Calculated properties

r2SCAN+rVV10 gives a top Al atom (originally bonded to 3 F and 3 O) carrying 2 CO on F-terminated α-Al2O3(0001) (10.2 F/nm²) (rebuilt surface structure, A_cell = 1.37 nm²) (remark: a state may be metastable; the surface has many rebuilt forms, and lower ones may exist) an outward displacement of the Al atom of 0.03 Å.